At the DFT-r2SCAN level, the 24 In atoms in amorphous InGaZnO4 of low density (4.75 g/cm³) (defect-free, quenched sample 7) (remark: such values missed their lab check, which had only other elements; a learned potential made the glass) shows a mean absolute C_Q(¹¹⁵In) (all sites) of 230 MHz, a magnitude of the ¹¹⁵In quadrupole coupling constant C_Q averaged over the 17 atoms with 5 O nearest neighbors of 229 MHz and a magnitude of the ¹¹⁵In quadrupole coupling constant C_Q averaged over the 5 atoms with 6 O nearest neighbors of 184 MHz.